Computed values

Compound; System; Theory; Shortest bond from adsorbate C to surface Ir [Å]; Shortest bond from adsorbate O to surface Ir [Å]; Longest C-H bond length within the adsorbate [Å]; C-O bond length within the adsorbate [Å]; O-H bond length within the adsorbate [Å]
adsorbed CH₂OH on Ir(111) with preadsorbed F at 13.6 atoms/nm²; 1.03 nm² cell; rev-vdW-DF2; 2.10; 2.15; 1.10; 1.47; 1.00